Simulation summary

monoclinic InGa2BP4 (space group Cm, monoclinic) / DFT-PBEsol / highest phonon frequency at q = 0 for the cell used in the calculation: 682.8 cm^-1
β-cristobalite-type GeO2 (space group I-42d, tetragonal) / DFT-PBEsol / highest phonon frequency at q = 0 for the cell used in the calculation: 894.8 cm^-1
tetragonal Cs2FeF5 (space group P4/mmm, tetragonal) / DFT-HSE06 / highest phonon frequency at q = 0 for the cell used in the calculation: 533.2 cm^-1 / largest atomic spin magnetic moment: 4.231 μ_B
triclinic RbCdSbBr3Cl3 (space group P1, triclinic) / DFT-r2SCAN / highest phonon frequency at q = 0 for the cell used in the calculation: 228.0 cm^-1 / ΔH_mix relative to RbCdSbCl6 (P312) and RbCdSbBr6 (P312): -1.048 meV atom⁻¹
monoclinic TiB (space group P21/m, monoclinic) / SevenNet-l3i5 (machine-learned potential) / highest phonon frequency at q = 0 for the cell used in the calculation: 613.8 cm^-1
RbHgBiBrCl5 (space group P1) / DFT-r2SCAN / highest phonon frequency at q = 0 for the cell used in the calculation: 248.2 cm^-1 / ΔH_mix relative to RbHgBiBr6 (P312) and RbHgBiCl6 (P312): -2.109 meV atom⁻¹
YInS3 (space group Cm) / r2SCAN+D3(BJ) / highest phonon frequency at q = 0 for the cell used in the calculation: 378.6 cm^-1
Hg3STe2 (space group Cc) / DFT (LDA) / highest phonon frequency at q = 0 for the cell used in the calculation: 261.1 cm^-1